Simulation summary

formula; space group; functional; result
praseodymium zirconate; Fd-3m; DFT-r2SCAN; "EFG Vzz (Zr) 12.3 ×10²¹ V/m²; Zr-site field-gradient asymmetry parameter 0.00; magnitude of the Zr quadrupole coupling constant 52.5 MHz; highest Zr NQR frequency 15.7 MHz"
Rb3LaPu2S6; C2/m; r²SCAN+rVV10; average electron effective mass 12.00 mₑ
NiPt; Pmmm; DFT-r2SCAN; "density of states at the Fermi level with spin-orbit coupling 1.19 per eV per atom; cohesive energy with SOC 4.88 eV atom⁻¹"
LiCaAlSi2; I-4m2; DFT-r2SCAN; computed band-gap energy 0.00 eV